DFT results

- the second transition state in the aqueous cleavage of the Ge-Ge bond of Ge(GeH3)(OH)2-GeH3 (a cluster model of germanium) by HF, 6 further explicit waters, etchant at 1 mol/L, associative path; at this point: Ge-Ge breaks: B3LYP-D4/C-PCM d(Ge–Ge) for the bond to the leaving group 3.598 Å, imag. freq. (abs. value) 40 cm⁻¹
- second intermediate in the aqueous cleavage of the Ge-Ge bond of Ge(OGeH3)3-GeH3 (a cluster model of germanium under its native oxide) by HF2⁻, 3 further explicit waters, etchant at 1 mol/L, associative path; at this point: with the bond broken and a new group on the center: B3LYP-D4/C-PCM d(Ge–Ge) for the bond to the leaving group 4.178 Å, Ge–F bond distance (new bond) 1.771 Å, angle θ between the newly formed bond and the bond to the leaving group (LG) 164 deg
- second intermediate in the aqueous cleavage of the Ge-Ge bond of Ge(GeH3)(OH)2-GeH3 (a cluster model of germanium) by OH⁻, no further explicit waters, etchant at 1 mol/L, associative path; at this point: with the bond broken and a new group on the center: B3LYP-D4/C-PCM d(Ge–Ge) for the bond to the leaving group 4.184 Å
- first transition state in the aqueous cleavage of the Ge-Ge bond of Ge(OH)2F-GeH3 (a cluster model of germanium) by F⁻, 3 further explicit waters, etchant at 1 mol/L, associative path; at this point: Ge-O forms and H transfer: B3LYP-D4/C-PCM d(Ge–Ge) for the bond to the leaving group 2.433 Å, imag. freq. (abs. value) 485 cm⁻¹, forming Ge–O bond distance 2.191 Å, entering group–reaction centre–leaving group angle 90 deg
- the intermediate in the aqueous cleavage of the Ge-Ge bond of GeH2(GeH3)-GeH3 (a cluster model of germanium) by HF2⁻, 4 further explicit waters, etchant at 1 mol/L, direct path with no adduct; at this point: with the bond broken and a new group on the center: B3LYP-D4/C-PCM d(Ge–Ge) for the bond to the leaving group 3.555 Å, Ge–F bond distance (new bond) 1.887 Å, angle θ between the newly formed bond and the bond to the leaving group (LG) 162 deg